Computed values

formula; space group; case; method; remark; energy of substitution [eV]
In2S; R-3m; Pb substituting for In (3-fold site), 1 in 16; GGA-PBEsol; -; 0.40
LuSi₂NbO₈; I4̄, #82; aluminum incorporated on the silicon sublattice (site 2 of 2), 1 in 8; r2SCAN+D3(BJ); -; 2.14
Zn₇S₄Se₃; R3m, #160; arsenic incorporated on the selenium sublattice (site 1 of 3), 1 in 9; MACE-MPA-0 (machine-learned potential); -; 1.65
CaScGa; P4/nmm, #129; germanium incorporated on the gallium sublattice, 1 in 8; r²SCAN; -; -0.82
Ba₂Nb₅O₉; P4/mmm, #123; tantalum incorporated on the niobium sublattice (5-fold site), 1 in 10; r2SCAN+SOC; doubtful: it includes the strain energy of another functional's geometry; 0.02
K₂CdO₂; Pbcn, #60; strontium incorporated on the potassium sublattice, 1 in 16; r²SCAN; -; -1.23
MgO; Fm-3m; Ga substituting for Mg, 1 in 16; HSE; -; 5.08
TiSi₂ (titanium disilicide); P3₂12, #153; lithium incorporated on the silicon sublattice, 1 in 18; PET-OMat-S (machine-learned potential); -; 1.21
LiNbO3; Pm; F substituting for O (2-fold site), 1 in 18; N12; doubtful: it includes the strain energy of another functional's geometry; -0.81
Co₁₃Ga₃; Amm2, #38; silicon incorporated on the gallium sublattice (next to 11 Co and 1 Ga), 1 in 6; GGA-PBEsol; -; -0.90
Ti2Pd9Al; P4/mmm; Si substituting for Al, 1 in 4; r²SCAN; -; 0.94
LaPtSn₂; P2₁/m, #11; potassium incorporated on the lanthanum sublattice (15-fold site), 1 in 8; vdW-DF-cx; doubtful: it includes the strain energy of another functional's geometry; 2.00